## C3H3InO6 (space group P6_3), O-site Cl, site 6c at 0.02 0.58 0.76
DD-RSH-CAM results
remark: further charges may be stable
(+1/-1) transition level above the valence band: 5.90 eV
(+1/-1) transition level below the conduction band: 4.04 eV

## β-AgVO3 (space group Cm), native Ag interstitial, in equilibrium with the phases into which the crystal would decompose
r2SCAN with HSE06 band edges results
remark: further charges may be stable
defect formation energy of the +1 charge state for E_F at the valence band edge: -1.26 eV

## CaRh0.75Ru0.25O3 (space group Pnma), disordered solid solution
r2SCAN meta-GGA results
average Ru–O nearest-neighbor distance: 1.96 Å
average Rh–O nearest-neighbor distance: 2.01 Å

## beta-PaH3 (space group Pm-3n), (210) slab, terminated by H over 4 H
r2SCAN meta-GGA results
work function φ: 2.93 eV

## Ba2YCu5S6 (space group C2/m), (100) slab, terminated by Ba over S
r2SCAN meta-GGA results
Δz of surface Ba (positive away from the slab center): -0.75 Å

## InP, vacant P site complexed with In-site Si
r2SCAN meta-GGA results
(+3/+2) triple donor level above the valence band: -0.19 eV
(+2/+1) double donor level above the valence band: 0.29 eV
(+1/0) donor level above the valence band: 0.56 eV

## IrSbS (space group Pbca), S-site F, in the growth that favours it most
r2SCAN with HSE06 band edges results
remark: further charges may be stable
defect formation energy of the +1 charge state for E_F at the valence band edge: 0.66 eV
defect formation energy of the 0 charge state for E_F at the valence band edge: 1.97 eV

## Bi6HfO8(PO4)2 (space group C2), vacant O site, site 2b at 0 0.76 0.5
r2SCAN with HSE06 band edges results
remark: further charges may be stable
(+2/0) transition level above the valence band: 2.76 eV
(+2/0) transition level below the conduction band: 1.36 eV

## 2H-WTe2 (space group P63/mmc), self-trapped electron
r2SCAN+rVV10 results
remark: no self-trapped carrier was found
trapping energy: 0.00 eV

## petedunnite (CaZnSi2O6) (space group C2/c), Li on Zn's site
r2SCAN with HSE06 band edges results
remark: further charges may be stable
FWHM at room temperature of the luminescence from electron capture by a centre of charge 0: 0.80 eV

## scheelite-type SrZnF4, H interstitial
HSE06 hybrid DFT results
(+1/-1) transition level above the valence band: 5.49 eV
(+1/-1) transition level below the conduction band: 2.11 eV

## CaCd2P2 (space group P-3m1), (10-10) slab, terminated by a half-occupied layer of Ca over CdP
r2SCAN meta-GGA results
Δz of surface Ca (positive away from the slab center): -0.38 Å

## PbAs2O6 (space group P-31m), vacant As site
r2SCAN with HSE06 band edges results
ZPL energy for electron capture by the -4 charge state: 1.80 eV
relaxation energy for electron capture in charge state -4: 1.23 eV
mean phonon energy of the q → q − 1 electron-capture transition with q = -4: 52 meV
configuration-coordinate crossing-point barrier for electron capture by the -4 charge state: 0.07 eV

## Mg2CdTeSe2 (space group Cmc2_1), Mg vacancy migration, ion charge: 2, path: the easiest
r2SCAN+rVV10 on a learned potential's paths results
migration barrier: 0.74 eV

## monoclinic HfO2 (space group P2_1/c), Hf-site Y complexed with O-site N
r2SCAN meta-GGA results
remark: the host may rearrange around N_O–Y_Hf(+5); N_O–Y_Hf(+5) may not be converged
(+5/+4) transition level above the valence band: -0.50 eV

## KErO2 (space group R-3m), vacant Er site
r2SCAN with HSE06 band edges results
number of unpaired spins in the -2 charge state (4f electrons not counted): 1
number of unpaired spins in the -3 charge state (4f electrons not counted): 0.00

## BaZnAsF (space group P4/nmm), (100) slab, terminated by BaZnAsF over BaZnAsF, from the bulk band edges
r2SCAN meta-GGA results
valence band maximum below the vacuum level: 3.50 eV

## Ba2LaTaO6 (space group C2/m), Ta-site Cr
r2SCAN with HSE06 band edges results
emission FWHM at room temperature for hole capture in charge state -2: 0.62 eV

## Sc2WO6 (space group P4_2/mnm), (110) slab, terminated by O over 2 O, from the bulk band edges
HSE06 hybrid DFT results
valence band maximum below the vacuum level: 8.25 eV

## Ba2MgBi2 (space group Cmc2_1), Bi-site C, site 4a at 0 0.17 0.73
r2SCAN+rVV10 with HSE06 band edges results
ZPL energy for electron capture by the 0 charge state: 0.48 eV
relaxation energy for electron capture in charge state 0: 0.40 eV
mean phonon energy of the q → q − 1 electron-capture transition with q = 0: 16 meV
lower-bound Huang-Rhys factor for capture of an electron by the defect with charge 0: 25.4
configuration-coordinate crossing-point barrier for electron capture by the 0 charge state: 0.00 eV

## LaY0.75In0.25O3 (space group Pnma), random alloy
HSE06 hybrid DFT results
calculated E_g^SOC: 5.66 eV

## stannite Ag2CdSnS4, Sn-site Sb
r2SCAN+rVV10 with HSE06 band edges results
ZPL energy for hole capture by the 0 charge state: 0.94 eV
relaxation energy E_rel (hole capture, initial charge 0): 0.32 eV
average phonon energy ⟨ħω⟩ for hole trapping at a defect of charge 0: 32 meV
lower-bound estimate of the Huang–Rhys parameter S for hole trapping in charge state 0: 10.1
classical nonradiative hole-trapping barrier (defect charge 0 before capture): 0.30 eV
E_em (radiative h⁺ capture, initial charge 0): 0.62 eV

## Pb3ZrTi2O9 (space group Cm), Pb antisite on the Zr site
r2SCAN with HSE06 band edges results
ZPL energy for electron capture by the -1 charge state: 1.86 eV
relaxation energy for electron capture in charge state -1: 0.89 eV
mean phonon energy of the q → q − 1 electron-capture transition with q = -1: 68 meV
lower-bound Huang-Rhys factor for capture of an electron by the defect with charge -1: 13.2
configuration-coordinate crossing-point barrier for electron capture by the -1 charge state: 0.26 eV
emission peak energy for radiative electron capture in charge state -1: 0.96 eV

## Ca4Si2O7F2 (space group P2_1/c), native O interstitial
r2SCAN with HSE06 band edges results
ZPL energy for hole capture by the -1 charge state: 3.23 eV
relaxation energy E_rel (hole capture, initial charge -1): 2.68 eV

## Pd(IO3)2 (space group Pbca), vacant Pd site, in equilibrium with the phases into which the crystal would decompose
r2SCAN+rVV10 with HSE06 band edges results
defect formation energy of the +2 charge state for E_F at the valence band edge: 2.12 eV
defect formation energy of the 0 charge state for E_F at the valence band edge: 2.55 eV
defect formation energy of the -2 charge state for E_F at the valence band edge: 4.14 eV

## Ag2GaBS4 (space group I-4), S antisite on the Ga site
r2SCAN with HSE06 band edges results
(+1/0) donor level above the valence band: 0.19 eV
(+1/0) donor level below the conduction band: 2.62 eV
(0/-1) acceptor level above the valence band: 1.02 eV
(0/-1) acceptor level below the conduction band: 1.80 eV
(-1/-2) double acceptor level above the valence band: 1.86 eV
(-1/-2) double acceptor level below the conduction band: 0.96 eV

## Mg2RuH6 (space group Fm-3m), (331) slab, terminated by 2 H (out of MgH3) over MgH (out of MgH3) and Ru, from the bulk band edges
r2SCAN meta-GGA results
valence band maximum below the vacuum level: 6.23 eV

## Sc2(CN2)3 (space group R-3c), H interstitial
r2SCAN with HSE06 band edges results
(+1/-1) transition level above the valence band: 2.83 eV
(+1/-1) transition level below the conduction band: 1.84 eV

## Zr3NbC4 (space group R-3m), (01-18) slab, terminated by Zr3NbC4 over Zr3NbC4
r2SCAN meta-GGA results
E_surf: 1.58 J m-2

## AlWO4 (space group C2/m)
r2SCAN with HSE06 band edges results
remark: only lower bounds
p-type pinning level above the valence band edge: 0.85 eV
n-type doping limit (E_CBM − E_F): -0.95 eV

## NaLuS2 (space group R-3m), S-site Cl, in the growth that favours it most
r2SCAN with HSE06 band edges results
remark: further charges may be stable
defect formation energy of the +1 charge state for E_F at the valence band edge: -2.31 eV
defect formation energy of the 0 charge state for E_F at the valence band edge: 0.92 eV

## SrS2 (space group I4/mcm), (100) slab, terminated by a half-occupied layer of Sr over S
r2SCAN meta-GGA results
Δz of surface Sr (positive away from the slab center): -0.36 Å